Calculated properties

PBEsol+D3 predicts that a neutral tellurium-on-zinc antisite defect (next to 1 S and 3 Te) in orthorhombic ordered ZnS0.25Te0.75 (Amm2) (relative to the pure elements, supercell of 32 atoms) (remark: doubtful: it includes the strain energy of another functional's geometry) has a defect formation energy of 2.04 eV.

r2SCAN+rVV10 gives Cr substituting for Mo in HfMoO4 (I41/amd) (1 in 4) a substitution energy of 0.54 eV.

r2SCAN gives a neutral Si vacancy (next to 3 Ru and 6 Zr) in ZrRuSi (Cc) (36-atom cell) a density of states within about 0.4 eV of the Fermi level of 0.468 states/eV per atom.

r2SCAN+rVV10 gives an arsenic-for-oxygen substitution (1-fold site) in alpha-vanadium(V) oxide (1 out of 20) a substitution energy of 2.29 eV.

HSE06 predicts that a gallium-for-aluminum substitution in Cr3Si-type triniobium aluminide (25% Ga doping) (remark: doubtful: the cells may differ in a second way, such as a distortion that only some of them made, so their differences needn't come from the stated change) has a density of states within about 0.4 eV of the Fermi level of 0.950 states/eV per atom.

HSE06 gives a (100) slab of orthorhombic ZnCa3 (Pnma) (3.9 Å thick film) a work function of 2.47 eV.

r2SCAN+rVV10 gives a sheet of monoclinic ordered Hf0.5Zr0.25Ti0.25Te2 (C2/m) (1L) a density of states within about 0.2 eV of the Fermi level of 0.275 states/eV per atom.

HSE12s gives a neutral silicon-on-tin antisite defect (next to 1 Si and 3 Sn) in hexagonal ordered Sn0.5Ge0.25Si0.25 (P63mc) (32-atom host supercell) a density of states within about 0.4 eV of the Fermi level of 0.138 states/eV per atom.

HSE03 gives a (100) slab of orthorhombic Mo3Nb2Ti (Cmm2) (9.5 Å thick film) a calculated band gap of 0.00 eV.

r2SCAN+rVV10 gives neutral nitrogen in an interstitial position in hexagonal VTi3C2 (P63/mmc) (relative to the pure elements, supercell of 48 atoms) (remark: doubtful: the cells may differ in a second way, such as a distortion that only some of them made, so their differences needn't come from the stated change) a defect formation energy of -4.54 eV.

r2SCAN+rVV10+SOC predicts that a neutral tantalum vacancy in orthorhombic VWTa2S8 (Imm2) (relative to the pure elements, supercell of 24 atoms) (remark: doubtful: it includes the strain energy of another functional's geometry) has a defect formation energy of 5.78 eV.

PBEsol gives orthorhombic NiCu3Au5 (Fmm2) a density of states within about 0.4 eV of the Fermi level of 0.452 states/eV per atom and an energy of mixing from Au5Cu4 and Au5Ni4 in the I4/mmm structure of -4.965 meV/atom.